Within r2SCAN+rVV10, AgGaS<sub>2</sub>(110) with a CaF<sub>2</sub>(110) overlayer is found to have an ideal work of separation of 0.661 J/m2, a smallest cross-interface atomic separation of 1.86 Å and an interfacial dipole energy of -2.13 eV. GaN with an a-Al<sub>0.8</sub>Sr<sub>0.2</sub>O<sub>1.4</sub> overlayer was studied in r2SCAN with hybrid band edges (remark: a learned potential made the glass; this method failed a lab check: barrier for electrons), where its conduction band offset (Al<sub>0.8</sub>Sr<sub>0.2</sub>O<sub>1.4</sub> relative to GaN) equals 2.35 eV.